formula  case  theory  theoretical gap between the highest occupied and lowest unoccupied levels of the unreacted thin slab (surface states included) [eV]  vacuum-aligned highest occupied eigenvalue of the initial slab [eV]  slab LUMO energy relative to vacuum before the reaction step [eV]
β-Si3N4(0001) with 6.0 NH2 and 6.0 NH per nm²  reaction N-Si(NCO)3* + NH3 → N-Si(NCO)2(NH2)* + HNCO (co-reactant's ligand exchange; following N-H* + Si(NCO)4 → N-Si(NCO)3* + HNCO; the grafted Si is bonded to one NH of the surface), 1.50 nm² cell  HSE06-D3(BJ)//r2SCAN+rVV10  4.52  -5.53  -1.01